When Cd incorporated on the Ag sublattice (CdAg) (site 3 of 3) in Ag-Cu compound Ag3Cu (space group P4/nmm) (1 of 24 replaced) is calculated with r²SCAN+SOC (remark: doubtful: it includes the strain energy of another functional's geometry), the substitution energy is -0.22 eV. When the calcium platinum nickel nitride Ca2PtNiN (space group P4/mmm) is calculated with vdW-DF3-opt1, the density of states within about 0.4 eV of the Fermi level is 0.387 states/eV per atom. When a (110)-oriented surface of rubidium potassium gold arsenide RbKAuAs (space group Ama2) (7.3 Å thick film) is calculated with HSE, the calculated band gap is 0.00 eV. We ran GGA-PBEsol on a (001)-oriented surface of barium copper silicide BaCuSi (space group P213) (9.8 Å thick film) and found that its calculated band gap is 0.00 eV. We ran r²SCAN on Al substituting for Zn (site 3 of 3) in SrZn3 (space group C2/m) (1 in 27) and found that its density of states within about 0.4 eV of the Fermi level is 0.446 states/eV per atom. We ran r²SCAN on a neutral C antisite on the Ge site (CGe) in GeSi3C (space group R-3m) (pure-element reservoirs, 40-atom supercell) and found that its formation energy is 4.42 eV. We ran HSE on Al substituting for W in HfWSi (space group Pnma) (1 in 8) and found that its density of states within about 0.4 eV of the Fermi level is 0.303 states/eV per atom. When the magnesium aluminum niobium carbide Mg2AlNb6C3 (space group Cm) is calculated with PET-OMAD-S (machine-learned potential), the shear modulus (Hill average) is 82.90 GPa, the Young's modulus (Hill average) is 205.5 GPa, the highest zone-centre vibration of the computed cell is 678.5 cm⁻¹, the energy of mixing from MgNb2C and AlNb2C in the R3m structure is 4.157 meV/atom, the Poisson's ratio (Hill average) is 0.239 and the longitudinal speed of sound in a polycrystal is 6.283 km/s. We ran PBEsol+SOC on a neutral vacancy on the Ta sublattice (VTa) in Ta-Rh-Ni compound TaRhNi4 (space group F-43m) (simulation box of 24 atoms) and found that its density of states within about 0.4 eV of the Fermi level is 1.526 states/eV per atom, its net spin moment of the cell is 0.585 μB and its largest spin moment on one atom is 0.033 μB. We ran GGA-PBEsol on As incorporated on the Si sublattice (AsSi) in Ta4SiSe8 (space group F-43m) (1 of 4 replaced) and found that its density of states within about 0.4 eV of the Fermi level is 0.533 states/eV per atom. We ran r²SCAN on the lithium zinc gallium selenide LiZn2GaSe4 (space group I-42m) and found that its bulk modulus is 53 GPa. When Rb2CdNiF6 (space group Fm-3m) is calculated with HSE (remark: not the ground state), the bulk modulus is 69 GPa.